Simulation summary

When the reaction O-Si(nPr)(OMe)2* + H2O → O-Si(OH)(OMe)2* + C3H8 (co-reactant's ligand exchange; following O-H* + Si(nPr)(OMe)3 → O-Si(nPr)(OMe)2* + MeOH; the grafted Si is bonded to one O of the surface) on α-cristobalite SiO2(101) with single silanols (one OH per surface Si) at 4.9 per nm² (1.63 nm² cell) is calculated with rev-vdW-DF2//r2SCAN+rVV10 (remark: r2SCAN+rVV10 missed its lab check on barriers; a higher saddle may lie on the way), the activation energy with respect to the adsorbed reactant is 2.28 eV, the transition state energy with respect to the isolated reactants is 1.71 eV and the Eb,rev referenced to the adsorbed products is 2.94 eV.
We ran ωB97M-V//r2SCAN+rVV10 with a CCSD(T) cluster correction on the etch step (*Si)3Si(OH) + HF(g) → (*Si)3SiF + H2O(g) (HF replacing OH) on Si(111), with one OH on each top Si atom (1.15 nm² cell) (remark: r2SCAN+rVV10 missed its lab check on barriers) and found that its reaction barrier with respect to the adsorbed reactant is 0.93 eV, its TS energy relative to separated reactants is 0.27 eV and its reverse barrier height referenced to the adsorbed products is 0.84 eV.